DFT results

tetragonal ordered Mg₃Al₀.₅In₀.₅ (P4/mmm)
functional: PET-OMat-S (machine-learned potential)
shear modulus (Hill average): 17.59 GPa
Young's modulus (Hill average): 46.03 GPa
elastic constant C11: 57.46 GPa
elastic constant C12: 31.42 GPa
elastic constant C13: 32.15 GPa
elastic constant C33: 54.11 GPa

Mg2HgGe (Fm-3m)
functional: DFT (r2SCAN)
shear modulus (Hill average): 21.24 GPa
Young's modulus (Hill average): 57.05 GPa
elastic constant C11: 92.27 GPa
elastic constant C12: 44.89 GPa
elastic constant C44: 19.74 GPa
Poisson's ratio (Hill average): 0.343

cubic CuInAl₄O₈ (F-43m)
functional: MACE-MPA-0 (machine-learned potential)
shear modulus (Hill average): 71.09 GPa
Young's modulus (Hill average): 188.8 GPa
elastic constant C11: 246.8 GPa
elastic constant C12: 150.8 GPa
elastic constant C44: 92.49 GPa
Poisson's ratio (Hill average): 0.328

Au2AgZn (C2/m)
functional: SevenNet-0 (machine-learned potential)
remark: doubtful: it relaxed to a cell whose proportions differ from the given one's by over 8%
shear modulus (Hill average): 10.79 GPa
Young's modulus (Hill average): 31.26 GPa
Poisson's ratio (Hill average): 0.448
longitudinal speed of sound in a polycrystal: 2.898 km/s
transverse speed of sound in a polycrystal: 0.890 km/s
elastic Debye temperature: 116.8 K

Pd3Al (I4/mmm)
functional: PET-OMAD-S (machine-learned potential)
shear modulus (Hill average): 45.16 GPa
Young's modulus (Hill average): 124.8 GPa
elastic constant C11: 199.2 GPa
elastic constant C12: 159.3 GPa
elastic constant C13: 165.8 GPa
elastic constant C33: 214.5 GPa

AgLaCuGa2 (I-4m2)
functional: MACE-MPA-0 (machine-learned potential)
shear modulus (Hill average): 24.69 GPa
Young's modulus (Hill average): 66.28 GPa
elastic constant C11: 109.9 GPa
elastic constant C12: 36.61 GPa
elastic constant C13: 62.99 GPa
elastic constant C33: 85.79 GPa

trigonal In₄Al₂AsP₅ (P3m1)
functional: PET-MAD-S 1.6 (machine-learned potential)
shear modulus (Hill average): 33.21 GPa
Young's modulus (Hill average): 85.60 GPa
elastic constant C11: 117.2 GPa
elastic constant C12: 46.45 GPa
elastic constant C13: 36.95 GPa
elastic constant C33: 132.6 GPa

hexagonal LaGaAl (P-6m2)
functional: PET-OMat-S (machine-learned potential)
shear modulus (Hill average): 48.30 GPa
Young's modulus (Hill average): 115.5 GPa
elastic constant C11: 141.0 GPa
elastic constant C12: 36.43 GPa
elastic constant C13: 35.98 GPa
elastic constant C33: 85.02 GPa